Pb$_{5}$STe$_{2}$Se$_{2}$ (Imm2) by SevenNet-l3i5 (machine-learned potential) (remark: doubtful: the cell and its end members may not have kept one structure) => Pb$_{5}$SSe$_{4}$–Pb$_{5}$STe$_{4}$ mixing energy (Immm endmembers as reference) 12.48 meV atom⁻¹